Computed values

Task: estimate the r²SCAN+U result for Al₄Cr₂O₉ (P3̄c1, #165) (for T = 300 K).
Answer: frequency below which heat is carried (50%) 119 cm-1 and frequency below which heat is carried (90%) 257 cm-1